* D022 VPd3 (I4/mmm), -2% biaxial strain in the (001) plane: r2SCAN (remark: without LO-TO splitting) top optical phonon 234 cm⁻¹
* LaFrO2 (No. 194): r²SCAN+D3(BJ)-ATM (remark: without LO-TO splitting) top optical phonon 428 cm⁻¹
* ordered InAs0.8Sb0.2 (No. 44): PET-OMAD-S (machine-learned potential) (remark: without LO-TO splitting) top optical phonon 217 cm⁻¹
* Al4Pt2RhMo (No. 99): PET-OMat-S (machine-learned potential) (remark: without LO-TO splitting) top optical phonon 350 cm⁻¹